Calculated properties

r2SCAN+rVV10 predicts that ruthenium (0001) surface, bare before adsorption, with 5.3 × 10¹⁴ S atoms/cm² adsorbed (0.76 nm² slab cell) (remark: from a provisional projection) has a mean ICOHP of the intact Ru–Ru back bonds before modification, for surface Ru bonded to 1 S of the added atoms of -1.57 eV and an average back-bond ICOHP to Ru after surface modification (unbroken bonds, surface Ru with 1 added S) of -1.46 eV.